DFT results

[transition-state theory on r²SCAN+rVV10] Cu2O(100) with 5.6 bridging OH per nm² (a model of copper's native oxide), reaction [C2H3O2]* + MoCl5 → Cl* + [C2H3O2]MoCl4* at a full inhibitor layer of acetic acid (bound by AcOH + OH* → C2H3O2* + H2O; 5.6 per nm²), less one molecule per cell,, 1.43 nm² cell, gas at 10 Pa (remark: not checked against measurements; from a constrained structure, not a true saddle; in the adsorbed product the ligand only bridges to the surface; the constraint may raise the top; the product can fall back, so it assumes a further step that takes 1 s; with estimated vibrations): log10(r_net / s⁻¹) per site at 250 °C, competing reactions neglected = -0.2, log10(r_net / s⁻¹) per site at 400 °C, competing reactions neglected = -0.3, log10(r_net / s⁻¹) per site at 550 °C, competing reactions neglected = -2.3
[PBE0-D3(BJ)//ωB97X-D3(BJ)] gaseous Mg(vinyl)Cl, name: chloro(vinyl)magnesium (remark: not checked against measurements): ionisation energy (vertical) = 9.76 eV, first adiabatic ionization energy = 8.88 eV, adiabatic electron affinity (EA_a) = 0.73 eV, vertical detachment energy (VDE) of the anion = 1.39 eV
[harmonic transition-state theory on optB88-vdW//rev-vdW-DF2] CH2C(O)CHC(CH2)O* dissociation to CH2C(O)CHC(CH)O* + H* at the (111) surface of platinum (remark: the same calculation in rev-vdW-DF2 missed its lab check on barriers): lg(k_fwd/s⁻¹) at 200 °C = 4.9, lg(k_fwd/s⁻¹) at 300 °C = 6.4, lg(k_fwd/s⁻¹) at 400 °C = 7.5, lg(k_rev/s⁻¹) at 300 °C, site-normalised, unit coverages = 6.6
[DD-r²SCAN] diamond cubic Si [Fd-3m], interstitial Tc, in its lowest form at each charge: relaxation volume of the defect with charge 0 = 1.1 Å^3, (dE_f/dε_∥)_min over orientations, (001) biaxial strain, tension positive, q = 0 = -23 meV/%, (dE_f/dε_∥)_max over orientations, (001) biaxial strain, tension positive, q = 0 = -1 meV/%, lowest slope of formation energy vs. tensile strain among defect orientations, uniaxial stress along [110], charge 0 = -11 meV/%, rate of change of the formation energy with uniaxial-stress tensile strain along [110], q = 0, highest value over orientations = -1 meV/%
[ωB97M-V//ωB97X-D3(BJ)] reaction BOF2(g) → BF2(g) + O(g) (remark: not checked against measurements): BDE(0 K) = 5.79 eV
[harmonic transition-state theory on r²SCAN+rVV10//rev-vdW-DF2] the reaction CCCC* → 2 C2* on Ir(111) (remark: the same calculation in rev-vdW-DF2 missed its lab check on barriers): lg(k_fwd/s⁻¹) at 200 °C = -0.2, lg(k_fwd/s⁻¹) at 300 °C = 2.2, lg(k_fwd/s⁻¹) at 400 °C = 3.9, lg(k_rev/s⁻¹) at 300 °C, site-normalised, unit coverages = 0.6
[RPBE//rev-vdW-DF2] reaction 2 MoSi2(s) + MoH2Cp2(g) → 3 MoC(s) + 4 SiC(s) + 3 CH4(g) (remark: this method missed its lab check, putting depositions too far uphill): electronic reaction energy ΔEr = -3.39 eV, Gibbs reaction energy at 200 °C, all gases at 1 bar each = -4.51 eV, Gibbs reaction energy at 300 °C, all gases at 1 bar each = -4.71 eV, Gibbs reaction energy at 400 °C, all gases at 1 bar each = -4.90 eV
[r²SCAN on r²SCAN+rVV10 geometries] 2H-WS2 (space group P63/mmc) with P replacing 2.08% of the S atoms (7.7×10²⁰ cm⁻³), ordered uncharged dopants in a bulk layered crystal, r2SCAN+rVV10-optimized lattice of the undoped material, spin-orbit effects ignored (remark: the same calculation in HSE06 missed its lab check): optical (conductivity) effective mass of holes in the c direction (undoped host, RBA, same carrier density) = 0.957 mₑ, rigid-band in-plane (⊥ c) optical effective mass of the undoped host at the same hole density = 0.728 mₑ
[transition-state theory on r²SCAN+rVV10] amorphous SiO2 with 4.1 OH/nm², (cyclopentadienyl)tris(dimethylamido)zirconium adsorbed, 1.45 nm² surface unit cell (remark: not checked against measurements; one patch of a glass that a learned potential made; the slab has a lower form): Arrhenius parameter Ea of molecular desorption at 250 °C = 1.30 eV, log10 of the pre-exponential for desorption of the adsorbed molecule without reaction, in s⁻¹, at 250 °C = 21.4, log10 of the rate constant for non-dissociative desorption in s⁻¹ at 150 °C = 5.9, log10 of the rate constant for non-dissociative desorption in s⁻¹ at 250 °C = 8.9, log10 of the rate constant for non-dissociative desorption in s⁻¹ at 350 °C = 10.9, log10 of the rate constant for non-dissociative desorption in s⁻¹ at 450 °C = 12.4
[r2SCAN] amorphous In-Ga-Zn-O (In:Ga:Zn = 3:1:2), In atom (bonded to 6 O; 3.08 Å from the defect) at interstitial H (charge -1; as H on metal; nearest metals In at 1.8 Å, Ga at 2.2 Å, Zn at 2.3 Å, In at 3.1 Å and In at 3.3 Å) (remark: not checked against measurements; a learned potential made the glass; usually not the lowest form at this charge; without the cell's charged background, about 0.2 eV higher per unit of positive charge; with the core hole its sign may differ): In 1s binding energy shift in the initial-state approximation, relative to the In mean in the pristine film = -0.05 eV, In 1s binding energy shift in the initial-state approximation, relative to the same atom without the defect = 0.02 eV
[r2SCAN] heavily gallium-doped Si3Ge (P-4m2) with 12.5% germanium-site substitution (1.5×10²¹ cm⁻³), ordered-alloy model without spin-orbit coupling, periodic arrangement of neutral dopant atoms, undoped bulk r2SCAN cell dimensions (remark: not checked against measurements): Fermi level depth below the valence band maximum (undoped host, rigid-band approximation, same hole concentration) = 0.430 eV, Fermi-level density of states N(EF) for the same number of holes in rigid host bands = 5.9e+21 per eV per cm³
[PBEsol] hydroxylated (-111)-oriented monoclinic HfO2 surface with 2.3 × 10¹⁴ terminal and 2.3 × 10¹⁴ bridging OH per cm², band of the O-H stretch of OH bonded to two Hf (one mode per cell) at the reacting site after the step O-H* + SiMe3(NMe2) → O-SiMe3* + HNMe2, 1.3 nm² supercell (remark: not checked against measurements; the product may have lower forms; rough, from few k-points): infrared intensity per cell, sum of the two in-plane polarizations = 21 km/mol
[r2SCAN] InGaZnO4 (amorphous, quench rate = 3 K/ps), Zn atom (bonded to 4 O at 1.97 to 2.07 Å), defect-free, melt-quenched sample 8 (remark: such values missed their lab check; a learned potential made the glass): zinc-67 quadrupolar coupling C_Q = 24.8 MHz, ηQ = 0.30
[rev-vdW-DF2] layer of adsorbed NO on the Si-terminated IrSi(011) slab (axes labelled so that b < a < c), 1.57 nm² surface supercell: φ (coverage 0.6 nm⁻²) = 5.24 eV, average Bader charge per adsorbate at a coverage of 0.6 nm⁻² = -1.66 e, φ (coverage 2.5 nm⁻²) = 5.77 eV, average Bader charge per adsorbate at a coverage of 2.5 nm⁻² = -1.33 e, φ (coverage 3.8 nm⁻²) = 6.00 eV, average Bader charge per adsorbate at a coverage of 3.8 nm⁻² = -1.22 e
[r²SCAN ΔSCF on r²SCAN+rVV10 geometries] bare Co(0001) surface, surface Co atom (bonded to 9 Co, and to 2 O of the adsorbate; 0.2 Å above the adsorbate-free surface's top heavy atom) beside reacted H2O2 (split into 2 × OH (on Co)), adsorbed at an areal density of 1.19/nm² (remark: other products may be lower; about the mean of a spin-split line): Co 2p3/2 binding energy shift relative to the substrate peak = -0.07 eV, initial-state Co 2p3/2 chemical shift referenced to the substrate signal = -0.22 eV, ΔBE_final(Co 2p3/2) vs. substrate peak = 0.15 eV
[ωB97M-V/SMD//B3LYP-D4 with no outer waters] aqueous equilibrium [Hf(H2O)8]⁴⁺ + Cl⁻ ⇌ [HfCl(H2O)7]³⁺ + H2O (remark: this method missed its lab check; the method's mean absolute error on like measurements is 8.1 log units): log K for binding at 25 °C = 7.9, standard reaction free energy ΔG° at 25 °C = -45.0 kJ/mol